Simulation summary

| crystal | system | functional | remark | result |
|---|---|---|---|---|
| anatase cell of 8 TiO2 units in which indium replaces 4 of the titanium atoms and 2 oxygen atoms are missing | space group C2/m, lowest-energy configuration sampled, fully relaxed at zero pressure, a ≤ b in the parent anatase frame | PBEsol on r2SCAN+rVV10 geometries | not checked against measurements; the anatase cell is partly reconstructed | mean Born effective charge of Ti along a 4.27 e; mean Born effective charge of Ti along b 4.71 e; mean Born effective charge of Ti along c 5.16 e; mean Born effective charge of In along a 3.64 e; mean Born effective charge of In along b 3.70 e; mean Born effective charge of In along c 3.55 e |
| rutile TiO2 with 1 Al for Ti and 1 Sb for Ti in 16 formula units | lowest arrangement found, stress-free, space group Fmm2, the ideal rutile cell's axes a ≤ b | PBEsol on r2SCAN+rVV10 geometries | not checked against measurements | mean Born effective charge of Ti along a 6.02 e; mean Born effective charge of Ti along b 6.02 e; mean Born effective charge of Ti along c 7.47 e; mean Born effective charge of Sb along a 5.89 e; mean Born effective charge of Sb along b 5.89 e; mean Born effective charge of Sb along c 5.37 e |
| perovskite SrTiO3 with 1 Hf for Ti in 4 formula units | (001) film clamped to the lattice of SrVO3, space group P4, pseudocubic axes a ≤ b | PBEsol on r2SCAN+rVV10 geometries | not checked against measurements; for one orientation of the dopants | mean Born effective charge of Ti along a 6.94 e; mean Born effective charge of Ti along b 6.94 e; mean Born effective charge of Ti along c 5.56 e; mean Born effective charge of O along a -3.09 e; mean Born effective charge of O along b -3.09 e; mean Born effective charge of O along c -2.79 e |
| anatase TiO2 | (101) film at -3% biaxial strain, space group C2/m, the ideal anatase cell's axes | PBEsol on r2SCAN+rVV10 geometries | not checked against measurements | mean Born effective charge of Ti along a 6.14 e; mean Born effective charge of Ti along b 6.84 e; mean Born effective charge of Ti along c 5.58 e; mean Born effective charge of O along a -3.07 e; mean Born effective charge of O along b -3.42 e; mean Born effective charge of O along c -2.79 e |
| rutile-phase TiO2 containing 2 B in place of Ti and 1 vacant O site per 8 formula units | lowest-energy configuration found, relaxed to zero stress, space group P1, parent rutile axes with a ≤ b | PBEsol on r2SCAN+rVV10 geometries | not checked against measurements; the rutile cell is probably only metastable | mean Born effective charge of Ti along a 4.96 e; mean Born effective charge of Ti along b 4.75 e; mean Born effective charge of Ti along c 6.72 e; mean Born effective charge of B along a 3.13 e; mean Born effective charge of B along b 2.23 e; mean Born effective charge of B along c 2.69 e |
| (001) SrTiO3/BaZrO3 perovskite SL | 2 and 2 cation planes in turn, stress-free, space group Pc, pseudocubic axes a ≤ b | PBEsol on r2SCAN+rVV10 geometries | not checked against measurements | mean Born effective charge of Ti along a 5.31 e; mean Born effective charge of Ti along b 5.31 e; mean Born effective charge of Ti along c 6.15 e; mean Born effective charge of Zr along a 6.16 e; mean Born effective charge of Zr along b 6.16 e; mean Born effective charge of Zr along c 6.37 e |
| Sn-alloyed anatase TiO2 with 1 Sn on the Ti sublattice per 8 formula units | (101)-oriented film under 0% biaxial strain, space group P-42m, axes of the ideal anatase cell | PBEsol on r2SCAN+rVV10 geometries | not checked against measurements | mean Born effective charge of Ti along a 6.35 e; mean Born effective charge of Ti along b 6.35 e; mean Born effective charge of Ti along c 5.52 e; mean Born effective charge of Sn along a 4.74 e; mean Born effective charge of Sn along b 4.74 e; mean Born effective charge of Sn along c 4.82 e |
| Ca-doped anatase TiO2 with 1 Ca substituting for Ti and 1 oxygen vacancy per 16 formula units | lowest-energy configuration found, zero stress, space group Pm, axes of the ideal anatase cell with a ≤ b | PBEsol on r2SCAN+rVV10 geometries | not checked against measurements; functionals give different space groups | mean Born effective charge of Ti along a 6.04 e; mean Born effective charge of Ti along b 6.32 e; mean Born effective charge of Ti along c 5.55 e; mean Born effective charge of Ca along a 2.12 e; mean Born effective charge of Ca along b 2.98 e; mean Born effective charge of Ca along c 2.68 e |
| (In, Li) co-doped rutile TiO2 (1 Ti-site In and 1 interstitial Li in 8 f.u.) | lowest-energy configuration found, relaxed to zero stress, space group P1, parent rutile axes with a ≤ b | PBEsol on r2SCAN+rVV10 geometries | not checked against measurements | mean Born effective charge of Ti along a 5.38 e; mean Born effective charge of Ti along b 5.80 e; mean Born effective charge of Ti along c 6.95 e; mean Born effective charge of In along a 3.75 e; mean Born effective charge of In along b 3.72 e; mean Born effective charge of In along c 4.11 e |
| Ba-doped SrTiO3 perovskite (1 Ba replacing Sr per 4 f.u.) | (110) film at -2% biaxial strain, space group Pmm2, pseudocubic axes a ≤ b | PBEsol on r2SCAN+rVV10 geometries | not checked against measurements; for one orientation of the dopants; its symmetry isn't settled | mean Born effective charge of Ti along a 6.82 e; mean Born effective charge of Ti along b 6.82 e; mean Born effective charge of Ti along c 7.32 e; mean Born effective charge of O along a -3.15 e; mean Born effective charge of O along b -3.15 e; mean Born effective charge of O along c -3.31 e |
| TiO2 with a rutile-type crystal structure | (100) film strained 25% of the way to the lattice of MoO2, space group Pnnm, the ideal rutile cell's axes | PBEsol on r2SCAN+rVV10 geometries | not checked against measurements | mean Born effective charge of Ti along a 6.11 e; mean Born effective charge of Ti along b 6.25 e; mean Born effective charge of Ti along c 7.68 e; mean Born effective charge of O along a -3.06 e; mean Born effective charge of O along b -3.13 e; mean Born effective charge of O along c -3.84 e |
| perovskite SrTiO3 with 1 Hf for Ti in 4 formula units | (001) film at -3% biaxial strain, space group P4, pseudocubic axes a ≤ b | PBEsol on r2SCAN+rVV10 geometries | not checked against measurements; for one orientation of the dopants | mean Born effective charge of Ti along a 6.94 e; mean Born effective charge of Ti along b 6.94 e; mean Born effective charge of Ti along c 5.62 e; mean Born effective charge of O along a -3.09 e; mean Born effective charge of O along b -3.09 e; mean Born effective charge of O along c -2.81 e |
| rutile-phase TiO2 containing 2 Y in place of Ti and 1 vacant O site per 8 formula units | most stable of the arrangements considered, (001) epilayer, -2% equibiaxial strain, symmetry Imm2, ideal rutile lattice directions, a no longer than b | PBEsol on r2SCAN+rVV10 geometries | not checked against measurements | mean Born effective charge of Ti along a 5.18 e; mean Born effective charge of Ti along b 5.18 e; mean Born effective charge of Ti along c 5.89 e; mean Born effective charge of Y along a 4.14 e; mean Born effective charge of Y along b 4.14 e; mean Born effective charge of Y along c 4.69 e |
| TiO2 with a rutile-type crystal structure | (101) film coherently strained to RuO2, space group P21/c, ideal rutile axes | PBEsol on r2SCAN+rVV10 geometries | not checked against measurements | mean Born effective charge of Ti along a 6.53 e; mean Born effective charge of Ti along b 6.22 e; mean Born effective charge of Ti along c 7.59 e; mean Born effective charge of O along a -3.26 e; mean Born effective charge of O along b -3.11 e; mean Born effective charge of O along c -3.79 e |
| anatase TiO2 with 1 C for Ti in 8 formula units | stress-free, space group P1, the ideal anatase cell's axes a ≤ b | PBEsol on r2SCAN+rVV10 geometries | not checked against measurements | mean Born effective charge of Ti along a 6.21 e; mean Born effective charge of Ti along b 5.53 e; mean Born effective charge of Ti along c 5.30 e; mean Born effective charge of C along a 1.94 e; mean Born effective charge of C along b 2.95 e; mean Born effective charge of C along c 3.08 e |
| rutile TiO2 codoped with 1 Pb_Ti and 2 F_O per 8 f.u. | lowest-energy config. found, stress = 0, s.g. Imm2, ideal-rutile axes a ≤ b | PBEsol on r2SCAN+rVV10 geometries | not checked against measurements | mean Born effective charge of Ti along a 5.41 e; mean Born effective charge of Ti along b 5.41 e; mean Born effective charge of Ti along c 6.08 e; mean Born effective charge of Pb along a 3.28 e; mean Born effective charge of Pb along b 3.28 e; mean Born effective charge of Pb along c 3.90 e |